Q: What does SCAN+rVV10 give for UAuAs₂ (P4/nmm)?
A: The magnetic moment is 0.6 μB/atom.

Task: estimate the SevenNet-l3i5 (machine-learned potential) result for TiNb₅Ir₂ (P4̄m2).
Answer: isotropic shear modulus μ (Hill approximation) 37.97 GPa, VRH Young's modulus 107.6 GPa, elastic modulus C11 276.3 GPa, elastic modulus C12 185.7 GPa, elastic modulus C13 193.3 GPa and elastic modulus C33 257.2 GPa

Q: What does DFT-PBEsol give for BaGd2Se3 (P-3m1) (remark: not the ground state)?
A: The density of states within about 0.2 eV of the Fermi energy is 1.049 states/eV per atom, the spin polarization around the Fermi energy is -65.47 %, the isotropic shear modulus μ (Hill approximation) is 36.44 GPa, the VRH Young's modulus is 91.49 GPa, the elastic modulus C11 is 106.0 GPa and the elastic modulus C12 is 28.59 GPa.

Task: estimate the DFT-PBEsol result for Mo₅Pt₄Mn (P4/mmm).
Answer: computed Eg 0.0 eV

Task: estimate the DFT (LDA) result for D019 Fe₃Ga (P6₃/mmc) ([0001] axis strained uniaxially by +1%).
Answer: magnetic moment 1.5 μB/atom

Task: estimate the PET-OMat-S (machine-learned potential) result for Ru₅Ir₂Si₂Ge₂ (P3m1).
Answer: cell volume per atom 15 Å^3/atom

Q: What does PET-MAD-S 1.6 (machine-learned potential) give for MgHfPd2 (Cmmm)?
A: The ΔEf is -0.7 eV per atom.

Task: estimate the hybrid DFT (HSE06) result for MgCdSe2 (P4/mmm) (remark: doubtful: it includes the strain energy of another functional's geometry).
Answer: ΔEf -1.0 eV per atom

Q: What does rev-vdW-DF2 give for ordered Sn₀.₆₂₅Ge₀.₃₇₅O (P4mm) (-0.75% (001) biaxial strain)?
A: The cell volume per atom is 16 Å^3/atom.

Task: estimate the DFT (r2SCAN) result for Pb2Cd2S3Te (R3m).
Answer: ΔEf -0.6 eV per atom

Q: What does hybrid DFT (HSE06) give for Pd₃Ni₃Ag₂AuSn₆ (R3) (-1% (101̄0) biaxial strain)?
A: The computed Eg is 0.0 eV.

Q: What does r2SCAN+D3(BJ) give for AlSCl (R3m)?
A: The isotropic shear modulus μ (Hill approximation) is 16.87 GPa, the VRH Young's modulus is 42.50 GPa, the elastic modulus C11 is 98.70 GPa, the elastic modulus C12 is 27.75 GPa and the elastic modulus C13 is 7.28 GPa.